Calculated properties

PBEsol gives an Au-for-Rh substitution (next to 12 Nb and 2 Rh) in orthorhombic Nb₁₃Rh₃ (Amm2, orthorhombic) (1 in every 6 substituted) a substitution energy E_sub of 0.63 eV.
HSEsol predicts that a neutral B-site vacancy in rhombohedral ZnB₂CrO₆ (R3̄, rhombohedral) (40-atom supercell) has a total spin magnetic moment of the cell of 5 μ_B and a highest spin magnetic moment among all atomic sites of 1.858 μ_B.